Relaxed structures from a DFT study of an As vacancy near the interface of pseudomorphic In0.5Al0.5As on In0.5Ga0.5As(001)

They can include metastable forms and reference structures, such as a clean host or a free molecule. Learned potentials proposed many of the starting structures, and made any amorphous part.

A periodic cell (Al24As95Ga24In48, charge -4, net moment 1 μB), relaxed in r2SCAN:
191
Lattice="11.8138 0 0 0 11.8138 0 0 0 35.1779" pbc="T T T"
As 4.31 1.466 0.692
As 10.217 1.465 0.689
As 1.599 4.45 0.689
As 7.506 4.451 0.688
As 4.31 7.372 0.69
As 10.218 7.373 0.69
As 1.599 10.357 0.689
As 7.507 10.357 0.689
Ga 2.947 2.954 2.159
Ga 8.855 2.954 2.158
In 5.901 5.904 2.178
In 11.809 5.904 2.18
Ga 2.949 8.86 2.158
Ga 8.855 8.861 2.159
In 5.901 11.81 2.181
In 11.807 11.811 2.177
As 1.583 1.485 3.634
As 7.493 1.484 3.635
As 4.303 4.421 3.636
As 10.21 4.421 3.636
As 1.588 7.39 3.635
As 7.492 7.392 3.633
As 4.303 10.325 3.638
As 10.21 10.329 3.635
In 5.887 2.943 5.123
In 11.796 2.946 5.126
Ga 2.937 5.9 5.103
Ga 8.846 5.903 5.099
In 5.893 8.851 5.126
In 11.798 8.852 5.12
Ga 2.935 11.808 5.099
Ga 8.843 11.808 5.102
As 4.291 1.455 6.569
As 10.198 1.46 6.573
As 1.576 4.432 6.573
As 7.48 4.435 6.564
As 4.295 7.365 6.572
As 10.202 7.369 6.57
As 1.569 10.344 6.567
As 7.484 10.341 6.574
Ga 2.924 2.932 8.042
Ga 8.828 2.944 8.039
Ga 2.93 8.857 8.034
Ga 8.842 8.853 8.044
In 5.882 5.889 8.067
In 11.792 5.9 8.065
In 5.879 11.799 8.069
In 11.781 11.799 8.073
As 1.567 1.465 9.513
As 7.465 1.482 9.508
As 4.29 4.388 9.502
As 10.189 4.41 9.499
As 1.569 7.398 9.499
As 7.478 7.385 9.502
As 4.279 10.316 9.509
As 10.181 10.32 9.525
In 5.855 2.912 11.031
In 11.765 2.927 10.998
Ga 2.925 5.888 10.951
Ga 8.831 5.894 10.978
In 5.877 8.844 10.999
In 11.808 8.876 11.018
Ga 2.919 11.791 11.01
Ga 8.802 11.805 11.002
As 1.558 4.431 12.397
As 7.466 4.421 12.438
As 4.297 7.324 12.414
As 10.19 7.375 12.425
As 4.26 1.442 12.482
As 10.177 1.445 12.452
As 1.58 10.33 12.485
As 7.409 10.363 12.465
Ga 2.813 2.913 13.933
Ga 8.797 2.919 13.919
In 5.878 5.881 13.948
In 11.783 5.885 13.901
Ga 3.022 8.834 13.933
Ga 8.826 8.88 13.877
In 0.046 0.093 13.988
In 5.732 11.702 14.056
As 10.177 4.412 15.348
As 1.578 7.349 15.322
As 10.197 10.337 15.313
As 7.41 1.457 15.377
As 4.279 4.374 15.36
As 7.496 7.393 15.353
As 1.713 1.399 15.48
As 4.065 10.337 15.539
In 0.044 2.93 16.733
Ga 2.943 5.888 16.808
Ga 8.845 5.904 16.818
In 0.059 8.941 16.791
In 5.855 8.901 16.752
Ga 8.842 11.812 16.801
In 5.769 2.849 16.936
As 4.101 1.324 18.236
As 10.204 1.523 18.246
As 10.228 7.404 18.232
As 1.603 4.416 18.293
As 7.491 4.388 18.254
As 4.402 7.305 18.272
As 7.471 10.354 18.281
Ga 1.586 10.165 18.449
In 0.127 0.104 19.597
In 5.862 0.105 19.69
Al 3.047 2.94 19.722
Al 8.877 2.97 19.711
In 0.028 5.945 19.704
Al 8.892 8.899 19.695
In 5.977 5.876 19.752
Al 3.13 8.811 19.754
As 10.281 10.402 21.132
As 1.634 1.545 21.242
As 7.546 1.487 21.204
As 10.242 4.449 21.195
As 4.335 4.452 21.238
As 1.653 7.391 21.214
As 7.562 7.411 21.204
As 4.401 10.344 21.254
Al 2.981 0.013 22.634
Al 8.918 0.008 22.622
Al 8.903 5.928 22.647
In 0.029 8.905 22.607
In 0.035 2.994 22.672
In 5.944 2.96 22.656
Al 2.982 5.922 22.679
In 5.987 8.887 22.692
As 4.335 1.482 24.14
As 10.241 1.493 24.134
As 7.545 4.454 24.137
As 4.347 7.404 24.147
As 10.259 7.411 24.124
As 1.63 10.357 24.131
As 1.633 4.462 24.173
As 7.587 10.371 24.16
In 0.03 0.016 25.586
In 5.944 0.014 25.591
Al 2.986 2.962 25.591
Al 8.889 2.968 25.582
In 0.027 5.942 25.605
In 5.937 5.918 25.598
Al 2.983 8.881 25.582
Al 8.912 8.874 25.594
As 1.63 1.494 27.073
As 7.539 1.5 27.073
As 4.333 4.436 27.076
As 10.236 4.442 27.068
As 1.634 7.416 27.079
As 7.543 7.404 27.069
As 4.334 10.348 27.069
As 10.251 10.348 27.081
Al 2.98 0.012 28.521
Al 8.886 0.014 28.521
In 0.023 2.966 28.533
In 5.932 2.963 28.541
Al 2.978 5.921 28.521
Al 8.884 5.918 28.522
In 0.031 8.877 28.55
In 5.932 8.871 28.532
As 4.326 1.478 30.005
As 10.234 1.482 30.004
As 1.621 4.454 30.001
As 7.53 4.454 30.006
As 4.328 7.387 30.004
As 10.233 7.386 30.004
As 1.629 10.364 30.012
As 7.529 10.36 30.001
In 0.015 0.011 31.485
In 5.922 0.006 31.484
Al 2.968 2.963 31.452
Al 8.876 2.963 31.455
In 0.015 5.914 31.484
In 5.922 5.914 31.485
Al 2.972 8.869 31.457
Al 8.875 8.87 31.452
As 1.618 1.501 32.936
As 7.524 1.498 32.936
As 4.312 4.426 32.936
As 10.22 4.427 32.938
As 1.617 7.405 32.936
As 7.525 7.407 32.935
As 4.315 10.333 32.94
As 10.22 10.333 32.935
Al 2.958 0.006 34.394
Al 8.866 0.004 34.393
In 0.005 2.956 34.423
In 5.911 2.956 34.422
Al 2.959 5.911 34.393
Al 8.865 5.913 34.394
In 0.005 8.863 34.422
In 5.913 8.862 34.424

A periodic cell (Al24As95Ga24In48, charge -3), relaxed in r2SCAN:
191
Lattice="11.8138 0 0 0 11.8138 0 0 0 35.1779" pbc="T T T"
As 4.307 1.469 0.697
As 10.214 1.469 0.695
As 1.601 4.445 0.694
As 7.508 4.444 0.694
As 4.308 7.375 0.695
As 10.215 7.377 0.695
As 1.601 10.351 0.695
As 7.508 10.352 0.694
Ga 2.948 2.953 2.164
Ga 8.855 2.953 2.165
In 5.902 5.904 2.181
In 11.809 5.904 2.18
Ga 2.95 8.859 2.164
Ga 8.856 8.861 2.164
In 5.901 11.81 2.182
In 11.808 11.811 2.18
As 1.584 1.487 3.629
As 7.492 1.485 3.63
As 4.304 4.419 3.631
As 10.212 4.419 3.631
As 1.588 7.391 3.63
As 7.494 7.393 3.628
As 4.304 10.324 3.633
As 10.211 10.327 3.631
In 5.89 2.945 5.124
In 11.799 2.947 5.127
Ga 2.941 5.901 5.102
Ga 8.847 5.904 5.099
In 5.895 8.852 5.127
In 11.801 8.854 5.121
Ga 2.937 11.808 5.098
Ga 8.846 11.809 5.102
As 4.294 1.453 6.562
As 10.2 1.459 6.567
As 1.578 4.436 6.567
As 7.483 4.438 6.559
As 4.297 7.364 6.566
As 10.205 7.368 6.563
As 1.572 10.348 6.561
As 7.486 10.345 6.567
Ga 2.927 2.933 8.039
Ga 8.831 2.946 8.038
Ga 2.933 8.859 8.032
Ga 8.845 8.854 8.042
In 5.885 5.89 8.069
In 11.794 5.901 8.067
In 5.882 11.801 8.071
In 11.784 11.801 8.074
As 1.57 1.47 9.505
As 7.469 1.486 9.501
As 4.293 4.387 9.493
As 10.192 4.408 9.493
As 1.572 7.402 9.491
As 7.481 7.388 9.495
As 4.282 10.314 9.502
As 10.185 10.319 9.517
Ga 2.928 5.889 10.945
In 5.859 2.914 11.031
In 11.77 2.929 11
Ga 8.835 5.896 10.974
In 5.881 8.846 11.001
In 11.81 8.877 11.019
Ga 2.923 11.794 11.004
Ga 8.806 11.805 10.996
As 10.181 1.442 12.443
As 1.561 4.436 12.389
As 7.471 4.425 12.43
As 4.3 7.322 12.404
As 10.193 7.374 12.418
As 4.263 1.443 12.473
As 1.584 10.335 12.475
As 7.416 10.366 12.456
Ga 2.817 2.918 13.927
Ga 8.8 2.919 13.915
In 5.881 5.882 13.947
In 11.786 5.886 13.902
Ga 3.024 8.832 13.927
Ga 8.829 8.88 13.876
In 0.048 0.091 13.987
In 5.738 11.705 14.051
As 10.18 4.41 15.344
As 1.579 7.354 15.318
As 7.498 7.394 15.348
As 10.201 10.336 15.31
As 7.412 1.46 15.373
As 4.282 4.375 15.356
As 1.717 1.404 15.47
As 4.072 10.336 15.526
In 0.047 2.928 16.733
Ga 2.944 5.89 16.805
Ga 8.845 5.902 16.815
In 0.059 8.941 16.796
In 5.857 8.901 16.751
Ga 8.843 11.812 16.799
In 5.768 2.848 16.937
As 4.098 1.321 18.232
As 10.203 1.524 18.243
As 10.226 7.401 18.23
As 1.603 4.418 18.289
As 7.489 4.388 18.25
As 4.401 7.307 18.268
As 7.47 10.356 18.278
Ga 1.58 10.169 18.458
In 0.117 0.105 19.604
In 5.86 0.105 19.69
Al 3.045 2.939 19.719
Al 8.875 2.97 19.71
In 0.026 5.943 19.704
In 5.975 5.876 19.75
Al 8.889 8.897 19.695
Al 3.129 8.81 19.755
As 10.275 10.399 21.135
As 1.631 1.546 21.243
As 7.544 1.488 21.203
As 10.24 4.449 21.196
As 4.333 4.452 21.236
As 1.65 7.391 21.214
As 7.558 7.41 21.204
As 4.399 10.345 21.254
Al 2.978 0.013 22.634
Al 8.914 0.008 22.623
Al 8.9 5.927 22.647
In 0.027 8.903 22.608
In 0.033 2.994 22.673
In 5.941 2.959 22.655
Al 2.98 5.921 22.678
In 5.985 8.887 22.692
As 4.332 1.482 24.142
As 10.238 1.493 24.137
As 7.542 4.453 24.139
As 4.343 7.404 24.15
As 10.255 7.411 24.127
As 1.628 10.355 24.133
As 1.632 4.461 24.176
As 7.583 10.37 24.163
In 0.027 0.016 25.585
In 5.941 0.014 25.59
Al 2.984 2.962 25.594
Al 8.887 2.968 25.585
In 0.026 5.942 25.604
In 5.934 5.918 25.597
Al 2.98 8.881 25.585
Al 8.91 8.874 25.596
As 1.627 1.492 27.078
As 7.536 1.498 27.079
As 4.332 4.436 27.082
As 10.236 4.443 27.074
As 1.632 7.414 27.085
As 7.54 7.403 27.074
As 4.332 10.349 27.075
As 10.249 10.349 27.086
Al 2.977 0.011 28.526
Al 8.884 0.012 28.525
In 0.021 2.965 28.532
In 5.93 2.963 28.541
Al 2.976 5.919 28.525
Al 8.882 5.918 28.526
In 0.028 8.877 28.549
In 5.93 8.87 28.532
As 4.323 1.481 30.013
As 10.23 1.483 30.01
As 1.621 4.449 30.008
As 7.529 4.45 30.012
As 4.325 7.388 30.01
As 10.23 7.388 30.011
As 1.628 10.36 30.018
As 7.528 10.355 30.008
In 0.013 0.009 31.48
In 5.92 0.004 31.479
Al 2.966 2.962 31.462
Al 8.874 2.962 31.464
In 0.013 5.912 31.479
In 5.92 5.913 31.48
Al 2.97 8.868 31.465
Al 8.873 8.868 31.462
As 1.612 1.494 32.944
As 7.519 1.493 32.942
As 4.315 4.429 32.943
As 10.222 4.429 32.944
As 1.613 7.399 32.941
As 7.519 7.4 32.943
As 4.317 10.336 32.946
As 10.222 10.336 32.942
Al 2.958 0.004 34.4
Al 8.864 0.004 34.399
In 0.004 2.955 34.423
In 5.911 2.954 34.422
Al 2.958 5.91 34.399
Al 8.865 5.911 34.4
In 0.004 8.862 34.421
In 5.912 8.861 34.424

A periodic cell (Al24As95Ga24In48, charge -2, net moment 1 μB), relaxed in r2SCAN:
191
Lattice="11.8138 0 0 0 11.8138 0 0 0 35.1779" pbc="T T T"
As 4.3 1.467 0.694
As 10.207 1.467 0.697
As 1.593 4.442 0.695
As 7.501 4.441 0.696
As 4.3 7.375 0.698
As 10.208 7.374 0.694
As 1.594 10.348 0.696
As 7.5 10.348 0.695
In 5.903 0.007 2.183
In 11.81 0.006 2.183
Ga 2.95 2.961 2.165
Ga 8.856 2.96 2.169
In 5.904 5.913 2.183
In 11.811 5.915 2.184
Ga 2.949 8.868 2.17
Ga 8.857 8.867 2.167
As 1.587 1.501 3.639
As 7.492 1.498 3.644
As 4.306 4.434 3.642
As 10.212 4.436 3.643
As 1.586 7.407 3.646
As 7.495 7.405 3.64
As 4.305 10.344 3.644
As 10.213 10.34 3.643
Ga 2.945 0.024 5.112
Ga 8.855 0.018 5.113
In 5.903 2.973 5.139
In 11.81 2.973 5.133
Ga 2.951 5.926 5.113
Ga 8.855 5.927 5.114
In 5.904 8.878 5.132
In 11.812 8.884 5.142
As 4.303 1.492 6.59
As 10.211 1.492 6.585
As 1.586 4.465 6.586
As 7.493 4.469 6.591
As 4.308 7.398 6.586
As 10.211 7.396 6.589
As 1.584 10.387 6.593
As 7.493 10.371 6.587
In 5.898 0.025 8.085
In 11.8 0.04 8.098
Ga 2.944 2.985 8.065
Ga 8.857 2.984 8.06
In 5.902 5.94 8.091
In 11.81 5.936 8.087
Ga 2.955 8.9 8.054
Ga 8.856 8.891 8.064
As 1.581 1.533 9.546
As 7.494 1.519 9.525
As 10.217 4.449 9.537
As 4.296 4.461 9.536
As 1.585 7.449 9.516
As 7.494 7.435 9.541
As 4.313 10.352 9.542
As 10.202 10.363 9.54
Ga 2.936 0.025 11.007
Ga 8.833 0.036 11.023
In 5.896 2.982 11.017
Ga 2.942 5.979 10.998
Ga 8.868 5.953 11.008
In 0.005 8.914 11.034
In 0 3.009 11.064
In 5.924 8.912 11.065
As 7.492 4.48 12.449
As 4.297 1.498 12.457
As 10.226 1.477 12.476
As 1.571 4.564 12.484
As 4.295 7.436 12.489
As 10.214 7.441 12.476
As 1.585 10.393 12.497
As 7.497 10.401 12.539
Ga 2.928 3.017 13.88
Ga 8.85 2.978 13.901
In 5.912 5.96 13.947
In 5.811 0.009 14.025
In 11.775 0.001 14.036
In 0.005 6.057 14.029
Ga 2.947 8.921 14.006
Ga 8.941 8.954 14.016
As 1.59 1.582 15.344
As 10.188 4.492 15.347
As 7.511 1.489 15.361
As 4.326 4.43 15.354
As 7.496 7.459 15.389
As 1.57 7.544 15.548
As 4.158 10.434 15.544
As 10.403 10.223 15.596
In 5.942 2.976 16.84
In 11.777 3.014 16.803
Ga 2.961 5.91 16.799
Ga 8.872 5.97 16.838
Ga 8.92 11.801 16.787
In 5.866 8.921 16.854
Ga 2.639 0.117 17.115
In 0.479 9.035 17.593
As 4.343 1.533 18.287
As 10.261 1.45 18.26
As 1.6 4.441 18.291
As 7.559 4.434 18.282
As 4.351 7.315 18.279
As 10.262 7.406 18.28
As 7.527 10.353 18.289
In 0.425 11.623 19.065
Al 2.751 8.673 19.593
Al 8.879 2.889 19.721
Al 2.98 2.958 19.744
Al 8.925 8.875 19.742
In 5.862 11.779 19.725
In 5.952 5.873 19.764
In 11.76 5.861 19.761
As 1.588 1.344 21.032
As 10.391 10.429 21.005
As 4.181 10.224 21.056
As 7.507 1.422 21.189
As 4.327 4.412 21.231
As 10.192 4.351 21.223
As 7.535 7.392 21.202
As 1.572 7.279 21.265
In 0.013 2.804 22.567
Al 8.858 5.877 22.649
In 5.841 8.837 22.585
In 11.773 8.874 22.583
Al 2.932 11.748 22.557
Al 8.938 11.738 22.552
In 5.92 2.898 22.657
Al 2.949 5.839 22.693
As 7.515 10.297 24.044
As 4.29 1.396 24.081
As 10.208 1.409 24.106
As 1.583 4.317 24.097
As 7.508 4.401 24.128
As 4.299 7.349 24.13
As 10.222 7.356 24.103
As 1.599 10.302 24.095
In 0.006 5.851 25.541
Al 8.845 8.825 25.537
In 5.927 11.763 25.536
Al 2.953 2.878 25.557
Al 8.871 2.912 25.556
In 5.905 5.877 25.587
Al 2.945 8.836 25.563
In 0.006 11.766 25.569
As 7.506 1.446 27.036
As 4.293 4.378 27.039
As 10.213 4.393 27.043
As 1.595 7.346 27.034
As 4.312 10.304 27.041
As 10.198 10.292 27.037
As 1.599 1.436 27.059
As 7.509 7.365 27.051
In 0.002 2.926 28.516
In 5.906 2.92 28.51
Al 2.95 5.872 28.495
Al 8.862 5.879 28.499
In 5.904 8.835 28.519
In 11.804 8.821 28.504
Al 2.959 11.779 28.506
Al 8.858 11.783 28.495
As 4.302 1.445 29.991
As 10.205 1.444 29.984
As 1.599 4.415 29.99
As 7.505 4.413 29.983
As 4.298 7.348 29.984
As 10.205 7.35 29.992
As 1.595 10.311 29.98
As 7.506 10.324 29.99
Al 2.953 2.936 31.448
Al 8.859 2.935 31.444
Al 2.95 8.838 31.444
Al 8.858 8.843 31.448
In -0.001 5.889 31.467
In 5.906 5.888 31.461
In 0 11.792 31.458
In 5.907 11.796 31.468
As 1.595 1.472 32.929
As 7.505 1.475 32.932
As 4.3 4.411 32.932
As 10.205 4.408 32.931
As 1.597 7.38 32.933
As 7.502 7.38 32.931
As 4.298 10.314 32.929
As 10.207 10.318 32.931
In 5.905 2.948 34.415
In 11.812 2.946 34.414
Al 2.951 5.902 34.394
Al 8.858 5.901 34.393
In 5.904 8.854 34.415
In 11.812 8.855 34.415
Al 2.95 11.807 34.392
Al 8.859 11.809 34.394

A periodic cell (Al24As95Ga24In48, charge -1), relaxed in r2SCAN:
191
Lattice="11.8138 0 0 0 11.8138 0 0 0 35.1779" pbc="T T T"
As 4.303 1.464 0.696
As 10.21 1.465 0.699
As 1.596 4.438 0.698
As 7.503 4.438 0.698
As 4.302 7.373 0.699
As 10.21 7.372 0.697
As 1.596 10.345 0.698
As 7.503 10.345 0.698
In -0.001 0.002 2.183
In 5.905 0.003 2.183
Ga 2.953 2.957 2.167
Ga 8.859 2.956 2.17
In 0 5.911 2.183
In 5.906 5.909 2.182
Ga 2.952 8.864 2.171
Ga 8.861 8.863 2.169
As 1.59 1.493 3.643
As 7.497 1.492 3.646
As 4.31 4.43 3.645
As 10.215 4.431 3.645
As 1.59 7.401 3.647
As 7.498 7.398 3.643
As 4.307 10.34 3.647
As 10.219 10.336 3.647
Ga 2.949 0.017 5.115
Ga 8.859 0.012 5.112
In -0.001 2.966 5.13
In 5.907 2.968 5.136
Ga 2.954 5.92 5.112
Ga 8.859 5.92 5.114
In 0.004 8.876 5.141
In 5.907 8.873 5.129
As 4.308 1.487 6.592
As 10.216 1.486 6.588
As 1.59 4.457 6.587
As 7.498 4.458 6.596
As 4.312 7.392 6.588
As 10.215 7.391 6.593
As 1.591 10.374 6.6
As 7.497 10.362 6.588
In 5.904 0.018 8.078
In 11.802 0.027 8.093
Ga 2.949 2.979 8.061
Ga 8.862 2.973 8.061
In 0 5.926 8.08
In 5.906 5.933 8.085
Ga 2.964 8.891 8.057
Ga 8.859 8.884 8.062
As 1.591 1.516 9.541
As 7.499 1.504 9.53
As 10.222 4.44 9.54
As 4.301 4.457 9.537
As 1.586 7.439 9.517
As 7.499 7.424 9.542
As 4.331 10.343 9.549
As 10.199 10.357 9.547
Ga 2.948 0.016 10.999
Ga 8.833 0.023 11.032
In 0.005 2.985 11.046
In 5.902 2.975 11.006
Ga 8.867 5.94 11.002
Ga 2.946 5.974 10.99
In 0.002 8.902 11.024
In 5.943 8.902 11.07
As 4.311 1.485 12.456
As 10.228 1.468 12.48
As 1.581 4.537 12.465
As 7.495 4.466 12.45
As 4.3 7.435 12.49
As 10.215 7.427 12.477
As 1.59 10.38 12.485
As 7.511 10.383 12.576
Ga 2.953 3.018 13.861
Ga 8.849 2.964 13.901
In 5.914 5.952 13.932
In 5.81 0.003 14.038
In 11.81 6.005 13.992
Ga 2.942 8.915 13.992
Ga 8.953 8.914 14.04
In 11.794 11.806 14.012
As 1.569 1.612 15.314
As 7.529 1.465 15.376
As 4.341 4.42 15.353
As 10.172 4.483 15.351
As 7.474 7.453 15.403
As 1.581 7.477 15.488
As 10.43 10.237 15.61
As 4.124 10.439 15.559
In 5.949 2.96 16.833
In 11.758 3.012 16.807
Ga 2.953 5.88 16.787
Ga 8.846 5.953 16.835
Ga 8.929 11.793 16.819
In 5.847 8.932 16.86
Ga 2.636 0.199 17.061
In 0.424 8.933 17.455
As 10.3 1.412 18.286
As 4.335 1.536 18.294
As 1.594 4.431 18.289
As 7.544 4.424 18.291
As 4.294 7.34 18.268
As 10.232 7.379 18.288
As 7.521 10.345 18.294
In 0.579 11.69 19.082
Al 8.883 2.873 19.729
Al 2.724 8.65 19.656
Al 8.93 8.884 19.748
In 5.855 11.772 19.724
Al 2.985 2.976 19.758
In 11.745 5.839 19.756
In 5.933 5.898 19.759
As 10.431 10.446 20.959
As 1.609 1.391 21.081
As 4.153 10.232 21.05
As 7.495 1.419 21.183
As 10.178 4.349 21.226
As 4.335 4.427 21.231
As 7.529 7.404 21.193
As 1.526 7.27 21.276
Al 8.954 11.742 22.525
In -0.001 2.83 22.598
In 5.832 8.834 22.589
In 11.75 8.895 22.597
Al 2.929 11.759 22.584
In 5.921 2.904 22.666
Al 2.952 5.847 22.694
Al 8.846 5.884 22.651
As 7.516 10.308 24.018
As 4.295 1.403 24.087
As 10.202 1.404 24.102
As 1.583 4.338 24.102
As 7.506 4.407 24.129
As 4.294 7.354 24.131
As 10.212 7.36 24.101
As 1.593 10.305 24.1
Al 8.834 8.83 25.533
In 5.937 11.77 25.541
Al 2.952 2.887 25.562
Al 8.869 2.913 25.559
In 0.002 5.866 25.554
In 5.903 5.88 25.596
Al 2.942 8.842 25.572
In 0.002 11.771 25.581
As 7.507 1.452 27.038
As 4.292 4.382 27.041
As 10.212 4.394 27.04
As 1.594 7.355 27.039
As 7.505 7.372 27.05
As 4.317 10.309 27.036
As 10.19 10.293 27.033
As 1.597 1.444 27.057
In 0 2.93 28.523
In 5.905 2.924 28.517
Al 2.948 5.877 28.5
Al 8.86 5.882 28.499
In 5.902 8.839 28.526
In 11.799 8.828 28.511
Al 2.961 11.783 28.504
Al 8.857 11.785 28.5
As 4.302 1.446 29.991
As 10.206 1.445 29.985
As 1.599 4.418 29.992
As 7.506 4.417 29.983
As 4.297 7.349 29.985
As 10.204 7.351 29.991
As 1.596 10.316 29.978
As 7.506 10.326 29.991
Al 8.859 2.936 31.446
Al 2.949 8.84 31.445
Al 2.953 2.937 31.45
In 5.907 5.889 31.466
In 11.812 5.89 31.471
Al 8.858 8.844 31.45
In 0.002 11.794 31.462
In 5.907 11.798 31.472
As 1.597 1.472 32.931
As 7.506 1.475 32.934
As 4.301 4.41 32.933
As 10.206 4.408 32.932
As 1.598 7.381 32.934
As 7.504 7.38 32.933
As 4.298 10.314 32.93
As 10.209 10.317 32.931
In -0.001 2.945 34.416
In 5.907 2.947 34.417
Al 2.953 5.9 34.396
Al 8.859 5.899 34.395
In -0.001 8.854 34.417
In 5.905 8.853 34.417
Al 2.952 11.806 34.394
Al 8.86 11.807 34.395

A periodic cell (Al24As95Ga24In48, net moment 1 μB), relaxed in r2SCAN:
191
Lattice="11.8138 0 0 0 11.8138 0 0 0 35.1779" pbc="T T T"
As 4.3 1.462 0.697
As 10.207 1.463 0.7
As 1.593 4.434 0.7
As 7.501 4.434 0.699
As 4.3 7.37 0.7
As 10.207 7.37 0.699
As 1.594 10.341 0.699
As 7.501 10.341 0.7
In 0.001 0.003 2.178
In 5.907 0.005 2.178
Ga 2.954 2.955 2.165
Ga 8.86 2.956 2.166
In 0.001 5.912 2.179
In 5.908 5.91 2.177
Ga 2.953 8.863 2.166
Ga 8.861 8.862 2.166
As 1.595 1.49 3.64
As 7.5 1.491 3.643
As 4.314 4.43 3.641
As 10.219 4.432 3.64
As 1.594 7.4 3.645
As 7.502 7.396 3.64
As 4.311 10.339 3.641
As 10.222 10.337 3.643
Ga 2.959 0.017 5.104
Ga 8.867 0.014 5.102
In 0.007 2.969 5.116
In 5.915 2.971 5.124
Ga 2.961 5.922 5.102
Ga 8.867 5.922 5.104
In 0.01 8.879 5.129
In 5.915 8.876 5.116
As 4.318 1.489 6.583
As 10.226 1.491 6.579
As 1.6 4.456 6.577
As 7.509 4.459 6.586
As 4.322 7.396 6.578
As 10.225 7.394 6.584
As 1.603 10.373 6.591
As 7.507 10.362 6.578
Ga 2.963 2.982 8.042
Ga 8.877 2.981 8.045
Ga 2.975 8.89 8.041
Ga 8.871 8.888 8.044
In 0.009 0.038 8.069
In 5.92 0.024 8.058
In 0.012 5.928 8.06
In 5.923 5.941 8.065
As 1.6 1.531 9.531
As 7.518 1.509 9.515
As 10.236 4.45 9.531
As 4.32 4.459 9.518
As 1.606 7.429 9.506
As 7.518 7.425 9.53
As 4.34 10.352 9.53
As 10.227 10.362 9.521
Ga 2.962 0.029 10.965
Ga 8.876 0.038 10.989
In 0.022 3.006 11.035
In 5.931 2.993 10.979
Ga 2.971 5.966 10.969
Ga 8.889 5.95 10.991
In 0.014 8.892 10.993
In 5.949 8.905 11.03
As 4.324 1.506 12.425
As 7.521 4.474 12.443
As 1.603 10.383 12.448
As 10.248 1.488 12.471
As 1.588 4.563 12.472
As 4.325 7.424 12.466
As 10.241 7.43 12.475
As 7.566 10.37 12.502
Ga 2.981 3.048 13.83
In 5.931 0.049 13.902
Ga 8.884 2.994 13.898
In 5.94 5.954 13.922
Ga 2.919 8.88 13.917
In 0.032 6.054 14.026
Ga 8.979 8.93 14.016
In 11.771 11.758 13.964
As 1.551 1.6 15.267
As 4.336 4.448 15.349
As 7.535 1.503 15.36
As 10.239 4.475 15.368
As 7.527 7.44 15.382
As 4.321 10.345 15.383
As 1.576 7.579 15.542
As 10.422 10.241 15.603
Ga 3.201 0.364 16.505
In 5.97 3.01 16.82
Ga 2.959 5.935 16.776
Ga 8.927 5.989 16.833
Ga 8.923 11.81 16.781
In 11.797 2.999 16.869
In 5.938 8.883 16.89
In 0.507 9.15 17.57
As 4.349 1.507 18.294
As 10.214 1.469 18.279
As 1.602 4.473 18.287
As 7.558 4.473 18.288
As 4.336 7.332 18.271
As 10.313 7.461 18.293
As 7.551 10.357 18.299
In 0.077 11.576 19.433
Al 2.766 8.643 19.648
Al 2.905 2.942 19.725
Al 8.838 2.915 19.741
In 5.908 5.864 19.78
In 11.742 5.863 19.779
Al 8.878 8.827 19.757
In 5.872 11.727 19.754
As 1.546 1.346 21.057
As 4.152 10.226 21.07
As 7.465 1.438 21.192
As 4.288 4.37 21.209
As 10.171 4.357 21.23
As 7.492 7.371 21.215
As 10.249 10.327 21.16
As 1.544 7.28 21.279
In 11.799 2.827 22.609
In 5.813 8.825 22.619
Al 2.902 11.75 22.587
Al 8.853 11.77 22.624
In 5.882 2.899 22.691
Al 2.933 5.82 22.695
Al 8.829 5.868 22.671
In 11.771 8.834 22.683
As 4.258 1.391 24.096
As 10.185 1.413 24.124
As 1.562 4.329 24.112
As 7.479 4.397 24.14
As 4.274 7.328 24.134
As 10.184 7.331 24.138
As 1.582 10.309 24.123
As 7.462 10.298 24.075
Al 2.927 2.879 25.578
Al 8.843 2.911 25.582
In 11.796 5.842 25.588
In 5.884 5.871 25.617
Al 2.927 8.823 25.584
Al 8.814 8.822 25.565
In 5.884 11.766 25.584
In 11.792 11.768 25.606
As 1.576 7.345 27.049
As 10.173 10.285 27.049
As 1.577 1.438 27.072
As 7.481 1.445 27.05
As 4.273 4.37 27.05
As 10.19 4.379 27.063
As 7.485 7.362 27.067
As 4.285 10.288 27.06
In 5.888 2.919 28.536
In 11.797 2.921 28.547
Al 2.933 5.868 28.512
Al 8.843 5.876 28.518
In 5.886 8.831 28.548
In 11.787 8.82 28.528
Al 2.937 11.774 28.523
Al 8.837 11.78 28.513
As 4.286 1.437 30
As 10.188 1.435 29.997
As 1.585 4.412 30.001
As 7.49 4.411 29.995
As 4.282 7.339 29.996
As 10.191 7.344 30.001
As 1.579 10.309 29.992
As 7.492 10.321 30.001
Al 2.942 2.931 31.459
Al 8.847 2.931 31.456
In 5.895 5.885 31.479
In 11.802 5.886 31.482
Al 2.938 8.834 31.456
Al 8.848 8.839 31.459
In 5.895 11.794 31.483
In 11.801 11.789 31.476
As 1.588 1.467 32.937
As 7.497 1.47 32.941
As 4.292 4.403 32.939
As 10.198 4.402 32.938
As 1.589 7.375 32.941
As 7.496 7.375 32.939
As 4.29 10.308 32.936
As 10.199 10.31 32.939
In 5.902 2.945 34.421
In 11.808 2.944 34.419
Al 2.948 5.896 34.4
Al 8.854 5.897 34.398
In 5.9 8.852 34.42
In 11.808 8.852 34.42
Al 2.947 11.803 34.397
Al 8.855 11.804 34.4
